kyawthuite (bismuth antimonate) (C2/c, no. 15), holes in the valence band; HSE06 + spin-orbit coupling; Seebeck coefficient at 300 K (doping 1e+18 per cm³) 772 μV/K; Seebeck coefficient at 300 K (doping 1e+19 per cm³) 573 μV/K; Seebeck coefficient at 300 K (doping 1e+20 per cm³) 375 μV/K; Seebeck coefficient at 300 K (doping 1e+21 per cm³) 179 μV/K
YLa4N5 (I4, no. 79), holes in the valence band; HSE06 + spin-orbit coupling; Seebeck coefficient at 300 K (doping 1e+18 per cm³) 517 μV/K; Seebeck coefficient at 300 K (doping 1e+19 per cm³) 330 μV/K; Seebeck coefficient at 300 K (doping 1e+20 per cm³) 182 μV/K; Seebeck coefficient at 300 K (doping 1e+21 per cm³) 63 μV/K